Simulation summary

formula & space group & system & theory & calculated smallest direct gap [eV] \\
\hline
Ba$_{2}$PdSe & R-3m & (11-20) slab, 6.8 Å slab & HSE06 & 0.630 \\